Calculated properties

| Crystal | Theory | Remark | Mean coordination by solid-angle shells | Mean bond length by solid-angle shells [Å] |
|---|---|---|---|---|
| amorphous Co55B24Zr13Fe8 | r²SCAN | a learned potential made the glass; the density missed its lab check | 11.800 | 2.488 |
| Fe0.57B0.19Ga0.12Zr0.12 metallic glass | r²SCAN | a learned potential made the glass; the density missed its lab check | 11.625 | 2.57 |
| Fe0.74B0.12C0.09Nb0.05 metallic glass | r²SCAN | a learned potential made the glass; the density missed its lab check | 11.825 | 2.499 |
| Ni0.78Hf0.22 metallic glass | r²SCAN | a learned potential made the glass; the density missed its lab check | 12.036 | 2.597 |
| amorphous Fe66Co20Y14 | r²SCAN | a learned potential made the glass; the density missed its lab check | 12.330 | 2.713 |
| Ni0.54Ta0.4P0.06 metallic glass | r²SCAN | a learned potential made the glass; the density missed its lab check | 12.073 | 2.673 |
| Ti0.49W0.33Zr0.18 metallic glass | r²SCAN | a learned potential made the glass; the density missed its lab check | 12.500 | 2.949 |
| amorphous Ti54Ni46 | r²SCAN | a learned potential made the glass; the density missed its lab check | 12.363 | 2.70 |
| Co0.81Ta0.19 metallic glass | r²SCAN | a learned potential made the glass; the density missed its lab check | 12.505 | 2.589 |
| amorphous Ti40Co31Zr16B13 | r²SCAN | a learned potential made the glass; the density missed its lab check | 12.110 | 2.724 |
| Fe0.69Zr0.13Ni0.11B0.07 metallic glass | r²SCAN | a learned potential made the glass; the density missed its lab check | 12.300 | 2.618 |
| Co0.7Al0.19Hf0.06B0.05 metallic glass | r²SCAN | a learned potential made the glass; the density missed its lab check | 12.420 | 2.553 |
| Co0.73B0.2Zr0.07 metallic glass | r²SCAN | a learned potential made the glass; the density missed its lab check | 12.075 | 2.452 |
| Zr0.51Si0.23B0.14Ni0.12 metallic glass | r²SCAN | a learned potential made the glass; the density missed its lab check | 11.367 | 2.877 |
| Zr0.41Ti0.34Ni0.25 metallic glass | r²SCAN | a learned potential made the glass; the density missed its lab check | 12.320 | 2.936 |
| Co0.65Si0.18Zr0.17 metallic glass | r²SCAN | a learned potential made the glass; the density missed its lab check | 12.230 | 2.624 |